Computed values

zinc blende ZnS doped with 33.3% Cd on the cation sites, fully relaxed, single Zn₃₂Cd₁₆S₄₈ SQS
functional: r2SCAN+rVV10
remark: not checked against measurements
energy relative to the wurtzite phase: -4.8 meV per formula unit

rock salt-type GaN:Li,Hf (2.08% Li, 4.17% Hf, relative to all cations), fully relaxed, single Ga₄₅Hf₂LiN₄₈ SQS
functional: r2SCAN
remark: the same calculation in r2SCAN+rVV10 missed its lab check
energy relative to the wurtzite phase: 826.5 meV per formula unit

zinc-doped BeO, hexagonal BN-like polymorph with planarity enforced, 8.33% cation-site doping, fully relaxed, single Be₄₄Zn₄O₄₈ SQS
functional: LDA
remark: not checked against measurements
energy relative to the wurtzite phase: 311.7 meV per formula unit

layered hexagonal (held flat) ZnS with Mg on 33.3% of the cation sites, stress-free, one quasi-random Zn32Mg16S48 cell
functional: LDA
remark: not checked against measurements
energy relative to the wurtzite phase: 247.6 meV per formula unit

rock salt-type GaN:Zn,W (6.25% Zn, 2.08% W, relative to all cations), fully relaxed, single Ga₄₄Zn₃WN₄₈ SQS
functional: r2SCAN+rVV10
remark: this method missed its lab check
energy relative to the wurtzite phase: 817.8 meV per formula unit

layered hexagonal (held flat) GaN with Sr on 12.5% of the cation sites and Hf on 12.5% of the cation sites, stress-free, one quasi-random Ga36Sr6Hf6N48 cell
functional: r2SCAN+rVV10
remark: not checked against measurements
energy relative to the wurtzite phase: 327.5 meV per formula unit

zinc blende Al0.75Sc0.25N with Zn on 2.08% of the cation sites and Zr on 2.08% of the cation sites, stress-free, one quasi-random Al34Sc12ZrZnN48 cell
functional: LDA
remark: not checked against measurements
energy relative to the wurtzite phase: 102.5 meV per formula unit

rock salt Al0.75Sc0.25N with Mg on 8.33% of the cation sites and Ti on 8.33% of the cation sites, stress-free, one quasi-random Al28Sc12Ti4Mg4N48 cell
functional: LDA
remark: the same calculation in r2SCAN+rVV10 missed its lab check
energy relative to the wurtzite phase: -44.0 meV per formula unit